DFT results

## SiO2 (amorphous, 4.1 surface OH per nm²), S atom (in a molecule with no bond to the surface; bonded to H and C; accepting an H bond from O, donating an H bond to O) of intact adsorbed PhSH, θ = 0.69 nm⁻²
PBEsol ΔSCF on r²SCAN+rVV10 geometries results
remark: not checked against measurements; one small patch, and a learned potential made the glass; the surface is metastable, as it has a lower form
core-level S 2p3/2 binding-energy shift (relative to S bonded to H and C in gaseous PhSH): -0.36 eV

## pristine molybdenum (110) substrate, S atom (bonded to 2 H, and to 2 Mo of the surface) of intact adsorbed H2S, θ = 0.89 nm⁻²
PBEsol ΔSCF on r²SCAN+rVV10 geometries results
remark: not checked against measurements; at best metastable, as a reacted form is lower
S 2p3/2 CLS relative to S coordinated to 2 H in an isolated H2S molecule, with the pre-adsorption surface work function added: -1.28 eV

## pristine ruthenium (0001) substrate, S atom (bonded to H and C, and to 2 Ru of the surface) of intact adsorbed BuSH, θ = 0.99 nm⁻²
PBEsol ΔSCF on r²SCAN+rVV10 geometries results
remark: not checked against measurements; at best metastable, as a reacted form is lower
core-level S 2p3/2 binding-energy shift (relative to S bonded to H and C in gaseous BuSH, after adding the adsorbate-free surface's work function): 0.07 eV